DFT results

PBE0-D3(BJ) gives gaseous SbMe2(nPr) a shortest Sb-C distance, centre to ligand of 2.157 Å, a longest antimony-carbon distance from centre to ligand of 2.166 Å, an IAO atomic charge at the Sb center of 0.72 e and a q(Sb) of the central atom from Bader analysis of 1.06 e.